According to r²SCAN, GaMgPd6 in P4/mmm has an average DOS within approximately ±0.2 eV of the Fermi level of 0.938 states/eV per atom, a Voigt–Reuss–Hill shear modulus of 35.36 GPa, an aggregate Young's modulus Y (VRH) of 98.70 GPa, a C11 of 172.1 GPa, a C12 of 147.7 GPa and a C13 of 149.2 GPa.

According to HSE12, cubic CTa has an average DOS within approximately ±0.2 eV of the Fermi level of 0.236 states/eV per atom and an average v_F of 12.70 10⁵ m/s.